First-principles data

Rh4CuAl3 (Pmmm) | r2SCAN meta-GGA | unscreened Drude plasma energy 4.26 eV | minimum unscreened ħω_p over polarizations 4.09 eV | energy of the lowest-lying plasmon 19.81 eV | plasmonic figure of merit −ε′/ε″ at 633 nm 0.02 | absorptance averaged over the solar spectrum in the opaque limit 43 % | luminous transmittance of a 10 nm thick film 24 %
TiFeCo2Ir2Al2 (P-4m2) | r2SCAN meta-GGA | unscreened Drude plasma energy 3.16 eV | minimum unscreened ħω_p over polarizations 2.02 eV | energy of the lowest-lying plasmon 19.44 eV | absorptance averaged over the solar spectrum in the opaque limit 49 % | luminous transmittance of a 10 nm thick film 14 % | hyperbolic spectral bandwidth Δ(ħω) 0.00 eV